Compound  Symmetry  System  Theory  r_min(Pd–O), charge state q = -3 [angstrom]  Pd off-site displacement, q = -3 [angstrom]  r_min(Pd–O), charge state q = -4 [angstrom]  Pd off-site displacement, q = -4 [angstrom]
hafnium zirconate (HfZrO4)  No. 65  palladium atom occupying a hafnium lattice site  HSE  2.19  0.00  2.01  1.21